Simulation summary

r2SCAN+rVV10//rev-vdW-DF2 run on dissociation of adsorbed IrF₆ into adsorbed IrF₅ and adsorbed F on the Si-terminated (011) surface of IrSi (b < a < c setting) precovered with 7.6 Si per nm², supercell area of 1.57 nm² (remark: the same calculation in rev-vdW-DF2 missed its lab check on clean surfaces' barriers; the surface itself rearranges; an adsorbed state may be short-lived; it may split as it lands; further bonds break past the saddle) finished: activation energy from the adsorbed reactant = 0.16 eV
r2SCAN+rVV10 run on bare TaC(100), etch step HF(g) → F (on 1 Ta) + H (on 1 C) (HF breaking its H-F bond), 1.29 nm² cell (remark: not checked against measurements) finished: activation barrier relative to the adsorbed state = 0.05 eV, ETS relative to the separated reactants = -0.50 eV, transition-state energy relative to the final state, ETS − EFS = 0.92 eV